Simulation summary

Within r2SCAN+rVV10, TlIn$_{2}$Ga$_{3}$I$_{6}$ (C2/m) is found to have a nearest neighbours (Ga–I) of 3.26 Å, a nearest neighbours (In–I) of 3.42 Å and a nearest neighbours (Tl–I) of 3.45 Å. Within r2SCAN+rVV10, C$_{18}$H$_{12}$Fe$_{2}$O$_{7}$S (P$\bar{1}$) is found to have a nearest neighbours (H–C) of 1.08 Å, a nearest neighbours (C–O) of 1.14 Å, a nearest neighbours (C–C) of 1.39 Å, a nearest neighbours (Fe–C) of 1.74 Å and a nearest neighbours (C–S) of 1.78 Å. NiPd2Pt2 (I4/mmm) was studied in r²SCAN, where its nearest neighbours (Ni–Pt) equals 2.60 Å and its nearest neighbours (Pd–Pd) equals 2.74 Å. Cu$_{2}$VTe$_{3}$ (P2$_{1}$/m) was studied in r2SCAN+rVV10, where its nearest neighbours (Cu–Cu) equals 2.54 Å, its nearest neighbours (Cu–Te) equals 2.56 Å and its nearest neighbours (V–Te) equals 2.62 Å. Within r²SCAN, BaHfSi2O7 (C2) is found to have a nearest neighbours (Si–O) of 1.61 Å, a nearest neighbours (Hf–O) of 2.04 Å and a nearest neighbours (Ba–O) of 2.52 Å. Within r²SCAN, NaMnZrS$_{3}$ (Cmcm) is found to have a nearest neighbours (Mn–S) of 2.31 Å, a nearest neighbours (Zr–S) of 2.62 Å and a nearest neighbours (Na–S) of 2.91 Å. Within r²SCAN, HfZr$_{2}$IrAg$_{2}$Al$_{3}$ (Amm2) is found to have a nearest neighbours (Ag–Al) of 2.61 Å, a nearest neighbours (Ir–Al) of 2.62 Å, a nearest neighbours (Hf–Ir) of 2.68 Å and a nearest neighbours (Zr–Ir) of 2.74 Å. Within r2SCAN+U, RbBe$_{2}$CrF$_{8}$ (R$\bar{3}$) is found to have a nearest neighbours (Be–F) of 1.48 Å, a nearest neighbours (Cr–F) of 1.91 Å and a nearest neighbours (Rb–F) of 2.90 Å. Within r²SCAN, Y$_{6}$In$_{3}$O$_{2}$ (I4/mmm) is found to have a nearest neighbours (Y–O) of 2.34 Å and a nearest neighbours (Y–In) of 3.14 Å. Within r²SCAN, Y$_{7}$Pt$_{5}$In$_{6}$Ge$_{3}$ (P$\bar{6}$) is found to have a nearest neighbours (Pt–Ge) of 2.49 Å, a nearest neighbours (Pt–In) of 2.74 Å, a nearest neighbours (Y–Pt) of 2.91 Å and a nearest neighbours (Y–Ge) of 3.00 Å. NiRhAsO6 (P-31c) was studied in r2SCAN+U, where its nearest neighbours (As–O) equals 1.84 Å, its nearest neighbours (Rh–O) equals 1.95 Å and its nearest neighbours (Ni–O) equals 2.09 Å. Within r2SCAN+rVV10, C$_{8}$H$_{12}$N$_{2}$S$_{4}$ (P2$_{1}$/c) is found to have a nearest neighbours (C–H) of 1.09 Å, a nearest neighbours (C–N) of 1.27 Å and a nearest neighbours (C–S) of 1.75 Å. Within r²SCAN, Na$_{2}$LaPuS$_{4}$ (P2/m) is found to have a nearest neighbours (Pu–S) of 2.82 Å, a nearest neighbours (La–S) of 2.88 Å and a nearest neighbours (Na–S) of 2.94 Å. Within r2SCAN+rVV10, CHCl$_{3}$ (Pnma) is found to have a nearest neighbours (C–H) of 1.09 Å and a nearest neighbours (C–Cl) of 1.77 Å. Within r²SCAN, Ni$_{4}$P$_{3}$S$_{5}$ (R3) is found to have a nearest neighbours (S–S) of 2.07 Å, a nearest neighbours (P–S) of 2.13 Å and a nearest neighbours (Ni–P) of 2.29 Å. LuCl$_{3}$ (C2/m) was studied in r2SCAN+rVV10, where its nearest neighbours (Lu–Cl) equals 2.58 Å. Within r2SCAN+rVV10, C$_{9}$H$_{15}$NO$_{7}$S (P1) is found to have a nearest neighbours (H–N) of 1.02 Å, a nearest neighbours (C–H) of 1.08 Å, a nearest neighbours (C–O) of 1.41 Å and a nearest neighbours (O–S) of 1.43 Å. Within r²SCAN, ScFe$_{4}$Ga$_{8}$ (I4/mmm) is found to have a nearest neighbours (Fe–Ga) of 2.51 Å and a nearest neighbours (Sc–Ga) of 2.84 Å. Within r2SCAN+rVV10, K3Sc3ZrSe8 (R-3m) is found to have a nearest neighbours (Sc–Se) of 2.71 Å, a nearest neighbours (Zr–Se) of 2.71 Å and a nearest neighbours (K–Se) of 3.23 Å. Within r2SCAN+U, Tb$_{2}$CuGe$_{4}$O$_{12}$ (P$\bar{1}$) is found to have a nearest neighbours (Ge–O) of 1.73 Å, a nearest neighbours (Cu–O) of 1.96 Å and a nearest neighbours (Tb–O) of 2.26 Å. Y$_{11}$Pt$_{4}$Al$_{9}$ (Cmmm) was studied in r²SCAN, where its nearest neighbours (Y–Pt) equals 2.78 Å, its nearest neighbours (Al–Al) equals 2.84 Å, its nearest neighbours (Pt–Al) equals 2.85 Å and its nearest neighbours (Y–Al) equals 3.12 Å. Ag7Zn3Ga2 (Fmmm) was studied in r²SCAN, where its nearest neighbours (Ag–Ga) equals 2.82 Å, its nearest neighbours (Ag–Zn) equals 2.82 Å and its nearest neighbours (Ag–Ag) equals 2.84 Å. TiNbMoAl (P4mm) was studied in r²SCAN, where its nearest neighbours (Ti–Mo) equals 2.72 Å, its nearest neighbours (Nb–Mo) equals 2.75 Å and its nearest neighbours (Ti–Al) equals 2.80 Å. Within r2SCAN+rVV10, La$_{8}$As$_{3}$NS$_{3}$ (R$\bar{3}$m) is found to have a nearest neighbours (La–N) of 2.68 Å, a nearest neighbours (La–S) of 2.96 Å and a nearest neighbours (La–As) of 2.99 Å.